Calculated properties

- Ga4Al2SbP2N3 in Pm, #6: DFT-r2SCAN (remark: doubtful: it includes the strain energy of another functional's geometry) alloy formation enthalpy from the Pm parent compounds Ga4Al2P3N3 and Ga4Al2Sb3N3 95.27 meV atom⁻¹